Cs2Mg2Br3I3 (P-6m2), Ag substituting for Mg, 1 in 6; DFT-LDA; net spin moment of the cell 0.999 μB; largest spin moment on one atom 0.180 μB